First-principles data

r2SCAN+rVV10//rev-vdW-DF2 gives the surface step HCl(ads) → Cl(ads) + H(ads) on C54-phase TiSi₂(111) with Si termination (remark: not checked against measurements) a reaction energy (each species adsorbed separately) of -1.13 eV.

r2SCAN gives a Ga atom (neighbours O at 1.82, 1.86, 1.87 and 1.90 Å; nearest metal Zn at 2.98 Å; 4.54 Å from the defect) at an O vacancy (charge +1; the missing O was bonded to 1 Ga and 2 Zn; nearest metals Ga at 1.8 Å, Zn at 2.1 Å, Zn at 2.1 Å, Zn at 3.2 Å and Zn at 3.5 Å) in amorphous InGaZnO4 (cooled at 3 K/ps) (remark: a learned potential made the glass; this form is never the stable one in HSE06) a net s spin on the atom (in its PAW sphere) of 0.004 electrons, a net p spin on the atom (in its PAW sphere) of 0.003 electrons and a net d spin on the atom (in its PAW sphere) of 0.001 electrons.

RPBE ΔSCF on r2SCAN+rVV10 geometries predicts that a surface Ti atom (bonded to 5 N, and to O of the adsorbate; 0.2 Å above the adsorbate-free surface's top heavy atom) beside intact adsorbed acetone on pristine TiN (100) facet (coverage 0.86 per nm²) (remark: its lab check passed, but had no case like this) has a core-level Ti 2p3/2 binding-energy shift (relative to the substrate's own line) of 0.68 eV.

HSE06 gives defect complex V_O + 2 H near the heterointerface of an amorphous HfO₂ film on amorphous InGaZn₄O₇ (1.8 Å into the amorphous HfO2 from interface 1) (remark: one site in one model; the defect moves or rebonds away from this site; a lower structure may be missing; the passivant doesn't stay bonded at the defect; not checked against measurements) a binding energy (positive if bound) relative to 2 free H atoms (Fermi level at the VBM of amorphous InGaZn4O7) of 10.07 eV, a binding energy (positive if bound) relative to 2 free H atoms (Fermi level at mid-gap of amorphous InGaZn4O7) of 7.59 eV and a binding energy (positive if bound) relative to 2 free H atoms (Fermi level at the CBM of amorphous InGaZn4O7) of 5.12 eV.

PBEsol + transition-state theory with r2SCAN vibrations gives Ti5Si3 (space group P63/mcm) (0.2 at.% excess Ti) (remark: the same calculation in r2SCAN missed its lab check on diffusion in compounds; a lower path may exist) a Arrhenius activation energy at 300 °C of the net-transport (not tracer) diffusivity of Si (in the basal plane) of 4.21 eV, a log10 of the net-transport (not tracer) diffusivity of Si in cm²/s at 100 °C (in the basal plane) of -60.0, a log10 of the net-transport (not tracer) diffusivity of Si in cm²/s at 300 °C (in the basal plane) of -40.1 and a log10 of the net-transport (not tracer) diffusivity of Si in cm²/s at 400 °C (in the basal plane) of -34.6.

r2SCAN+rVV10 predicts that a surface C atom (bonded to 3 H, and to O of the adsorbate; 0.3 Å above the adsorbate-free surface's top heavy atom) beside reacted atomic O (turned into CH3O (with CH3 from the slab, on Si)) on α-cristobalite SiO2(101) with 4.9 Si-CH3 per nm² (coverage 0.61 per nm²) (remark: other products may be lower) has a bond length C-H of 1.09 Å and a bond length C-O (to the adsorbate) of 1.42 Å.

r2SCAN-D4//ωB97X-D3(BJ) predicts that the gas-phase ion-pair formation e⁻ + GeCpMe3 → GeCpMe2⁺ + CH3⁻ + e⁻ (remark: not checked against measurements) has a thermochemical threshold energy at 0 K of 9.00 eV.

r2SCAN on HSE06 geometries gives interstitial Mn in diamond cubic silicon (space group #227) (charge +1, spin 2, about C3v symmetry, nucleus: Si with 4 Si at 2.35 to 2.36 Å, 4.75 Å from the atom with the most spin) a net spin on the atom (in its Voronoi cell) of 0.004 electrons.

PBEsol + Boltzmann transport with a constant relaxation time gives Ca₅Ge₃ (space group #140) (r2SCAN structure) (remark: the same calculation in r2SCAN missed its lab check on Hall coefficients for a constant mean free path; the structure isn't fully relaxed; a component's sign depends on the scattering that is assumed) an ordinary weak-field Hall coefficient at 295 K (negative if electron-like) (field along a) of -58.3 ×10⁻¹⁰ m³/C, an ordinary weak-field Hall coefficient at 295 K (negative if electron-like) (field along c) of -126 ×10⁻¹⁰ m³/C and an ordinary weak-field Hall coefficient at 295 K (negative if electron-like) (averaged over directions) of -80.8 ×10⁻¹⁰ m³/C.

HSE06 on r2SCAN+rVV10 geometries gives zinc blende GaN with Sr on 25% of the cation sites and Sn on 25% of the cation sites (stress-free, one quasi-random Ga24Sr12Sn12N48 cell) (remark: not checked against measurements; a structure has almost no gap, so the k-mesh may be too coarse) an energy relative to the wurtzite phase of 71.6 meV per formula unit.

LAK on r2SCAN geometries predicts that an O atom (neighbours Zn at 1.97 Å (which has 4 O), Zn at 2.03 Å (4 O), Zn at 2.15 Å (4 O), In at 2.19 Å (4 O); 3.52 Å from the defect) at an O vacancy (charge +1; the missing O was bonded to 2 In and 1 Zn; nearest metals Zn at 1.8 Å, In at 2.2 Å, In at 2.3 Å, Zn at 3.2 Å and Zn at 3.3 Å) in amorphous indium zinc oxide with an atomic In:Zn ratio of 1:3 (remark: not checked against measurements; a learned potential made the glass; it may ionize in a larger cell; this form is never the stable one in HSE06) has an isotropic ¹⁷O hyperfine coupling of -43.0 MHz, a principal ¹⁷O hyperfine value (smallest in size) of -32.7 MHz, a principal ¹⁷O hyperfine value (middle in size) of -33.0 MHz and a principal ¹⁷O hyperfine value (largest in size) of -63.4 MHz.

r2SCAN with HSE06 band edges + a polaron self-interaction correction predicts that Zn substituting for Hf in ordered Hf₀.₅Zr₀.₅O₂ (space group #65) (in the growth that favours it most, with chemical potentials relative to the elements of -2.18 eV for Zn and -9.21 eV for Hf) (remark: the host itself is unstable; the chemical potentials are unsure; not checked against measurements) has a formation energy with Fermi level at valence band top (charge -1) of 4.62 eV.

PBEsol + Landauer transport predicts that hcp Ru(0001) / 12.3 Cl atoms nm⁻² / hcp Ru(0001) (listed from the bottom up, close-packed rows parallel) (remark: the same calculation in r2SCAN missed its lab check on sharp joins of pure metals; an idealized interface; tunneling, so only an order of magnitude) has a specific resistance of 198 fΩ m², a mean electron reflection probability of 99.7 % and a Landauer conductance per area of 0.005028 ×10¹⁵ S/m².

HSE06-D3//r2SCAN+rVV10 gives CF₂ adsorbed on the hydroxylated monoclinic HfO₂ (1̄11) surface (2.3 terminal OH/nm² and 2.3 bridging OH/nm²) (coverage 0.76 per nm², intact) (remark: not checked against measurements; at best metastable, as a reacted form is lower in r2SCAN+rVV10; a bond of the surface opens) an adsorption energy (negative if bound) of -1.63 eV.

ωB97M-V//ωB97X-D3(BJ) predicts that CO⁺ formation by elimination of neutral W(PH₃) from gas-phase W(CO)(PH₃)⁺ (remark: not checked against measurements; a ground state's spin is unsure) has a dissociation energy at 0 K of 9.49 eV.

PBE0-D3(BJ) gives gaseous HfCpCl3 a dipole moment of 4.05 D, a HOMO energy of -7.98 eV, a theoretical HOMO-LUMO gap of 6.30 eV, a zero-point energy of 232.0 kJ/mol and a standard entropy at 298 K of 418 J/(mol K).

PBEsol on HSE06 geometries gives Mn substituting for Si in 4H-silicon carbide (space group #186) (4H polytype, charge -1, spin 2, on the quasi-cubic site of Si, about Cs symmetry, nucleus: Si with 4 C at 1.87 to 1.91 Å, 3.1 Å from the atom with the most spin, mean of 3 alike) (remark: the isotropic part lacks core polarization) an isotropic ²⁹Si hyperfine coupling a of -10.0 MHz and an axial ²⁹Si hyperfine coupling b (A∥ = a + 2b) of -0.67 MHz.

HSE06 predicts that chlorine incorporated in place of oxygen in an amorphous oxide of In, Ga and Zn in the atomic ratio 3:2:1 (at an O site originally bonded to Ga at 1.97 Å, In at 2.12 Å, In at 2.19 Å, In at 2.22 Å, Fermi level at the conduction band minimum, against ½Cl2 and ½O2) (remark: a learned potential made the glass; not checked against measurements; one site in one model) has a formation energy (charge +1) of 2.08 eV and a formation energy (charge -1) of 4.39 eV.

r2SCAN+rVV10 gives the band of the bend of OH bonded to Mo and Zn (the lower in wavenumber of 2 such; one mode per cell) at the reacting site after the step O-H* + MoO2Cl2 → O-MoO2Cl* + HCl on hydroxylated wurtzite ZnO(0001), with 5.6 bridging OH per nm² (1.1 nm² cell) (remark: such values missed their lab check in r2SCAN+rVV10; the slab has an unscreened polarization field; the product may have lower forms) a harmonic wavenumber of 516 cm-1.

optB88-vdW//rev-vdW-DF2 predicts that the reaction Al(CH3)3* → Al(CH3)2* + CH3* on Al-terminated RuAl(100) precovered with 6.5 CH3 per nm² (1.07 nm² cell) (remark: the same calculation in rev-vdW-DF2 missed its lab check on clean surfaces' barriers; the layer rearranges into a higher form than its reference, and a lower one may exist; only an estimate, as no saddle converged; it binds differently on the clean surface) has an energy of the transition state less that on the clean surface, both relative to the gas of 1.29 eV.

scalar-relativistic r2SCAN predicts that the isolated neutral Ni–Ge diatomic system (lowest electronic state found) has a highest occupied orbital energy (0.25 Å apart) of -6.12 eV, a highest occupied orbital energy (0.3 Å apart) of -5.63 eV, a highest occupied orbital energy (0.35 Å apart) of -3.44 eV, a highest occupied orbital energy (0.4 Å apart) of -2.44 eV, a highest occupied orbital energy (0.45 Å apart) of -2.83 eV and a highest occupied orbital energy (0.5 Å apart) of -2.62 eV.

r2SCAN with semicore states gives an O atom (bonded to 1 Ga and 3 Zn at 1.86 to 2.09 Å) in amorphous gallium zinc oxide with an atomic Ga:Zn ratio of 2:1 (defect-free, quenched sample 1) (remark: such values missed their lab check; a learned potential made the glass) a quadrupole coupling C_Q of ¹⁷O of 2.33 MHz.

ωB97M-V/SMD//B3LYP-D4 with 12 explicit outer waters gives the aqueous equilibrium [Zn(H2O)6]²⁺ + C6H5O⁻ ⇌ [Zn(C6H5O)(H2O)5]⁺ + H2O (ligand, in any protonation state: phenolate) (remark: this method missed its lab check; the method's mean absolute error on like measurements is 1.8 log units) a log10 of the binding constant at 25 °C of 3.5 and a standard Gibbs energy of reaction at 25 °C of -20.2 kJ/mol.

r2SCAN-D4//PBE0-D3(BJ) gives the gas-phase reaction Rh(allyl)(C2H4)2 + H2 → RhH(C2H4)2 + propene (remark: not checked against measurements) a reaction enthalpy at 298 K of 73.2 kJ/mol.

RPBE ΔSCF on r2SCAN+rVV10 geometries predicts that a surface Al atom (bonded to 6 Ni and 4 Al, and to Br of the adsorbate; 0.1 Å above the adsorbate-free surface's top heavy atom; one of 2 alike) beside reacted SiBr4 (split into Br3Si (on Al and Ni) and Br (on Al and Ni)) on pristine NiAl (110) facet (coverage 1.08 per nm²) (remark: its lab check passed, but had no case like this; its calibration, in a metal, may not carry over; other products may be lower) has a core-level Al 2p3/2 binding energy (from the Fermi level, calibrated to one measured line) of 72.80 eV.

harmonic transition-state theory on optB88-vdW//rev-vdW-DF2 gives BF₂* → BF* + F* on Mo(321) (remark: the same calculation in rev-vdW-DF2 missed its lab check on barriers) a log10 of the forward rate constant in s⁻¹ (200 °C) of 11.2, a log10 of the forward rate constant in s⁻¹ (300 °C) of 11.4, a log10 of the forward rate constant in s⁻¹ (400 °C) of 11.6 and a log10 of the backward rate constant in s⁻¹ (300 °C, per site at unit coverages) of 1.4.

r2SCAN predicts that the ISF in Zn₀.₆₆₇Mg₀.₃₃₃Se (zinc blende, random alloy, (111) fault plane) (without segregation) has an expansion normal to the fault of 0.007 Å.

RPBE//r2SCAN+rVV10 gives the reaction Ru(dmpd)2 → C14H21Ru* + H* (by C-H scission; Ru(dmpd)2 = bis(2,4-dimethylpentadienyl)ruthenium) on bare W(110) (1.13 nm² cell) (remark: r2SCAN+rVV10 missed its lab check on barriers; crowded by its periodic images) a transition-state energy (relative to the separated reactants) of -0.72 eV.

r2SCAN+rVV10 predicts that AlN(101̄0) with one NH₂ on each top Al and one H on each top N, with adsorbed SiH₄ (coverage 1.08 per nm², intact) has a net Bader charge on the adsorbate of -0.02 e and a vacuum level shift on adsorption of 0.15 eV.

ωB97M-V/C-PCM//B3LYP-D4 predicts that the HF-assisted aqueous-phase reaction Ge(GeH₃)(OH)₂-GeH₃ + H2O (Ge–Ge cleavage, Ge cluster model) (3 further explicit waters, etchant at 1 mol/L, an alternative to the lowest path found, direct path with no adduct) (remark: this method missed its lab check; ωB97M-V's barriers for Ge and SiGe are far above those from measured etch rates) has a Gibbs energy barrier at 25 °C (largest rise from the reactants or any minimum reached first) of 163.5 kJ/mol.

HSE06 on r2SCAN geometries predicts that an O atom (bonded to 3 In and 1 Zn; 2.81 Å from the defect) at an O vacancy (charge 0; the missing O was bonded to 2 In and 1 Zn; nearest metals Zn at 1.7 Å, In at 1.9 Å, In at 2.1 Å, In at 3.3 Å and Zn at 3.5 Å) in amorphous In-Ga-Zn oxide (In:Ga:Zn = 2:1:3) (remark: such values missed their lab check; a learned potential made the glass; it may ionize in a larger cell) has a quadrupole coupling C_Q of ¹⁷O of -1.16 MHz.

r2SCAN predicts that Co substituting for Ge in tetragonal germania (remark: this charge state isn't settled) has a distance from the Co atom to its nearest neighbour, O (charge +1) of 1.86 Å, a displacement of the Co atom from the lattice site (charge +1) of 0.00 Å, a distance from the Co atom to its nearest neighbour, O (charge 0) of 1.87 Å, a displacement of the Co atom from the lattice site (charge 0) of 0.00 Å, a distance from the Co atom to its nearest neighbour, O (charge -1) of 1.89 Å and a displacement of the Co atom from the lattice site (charge -1) of 0.00 Å.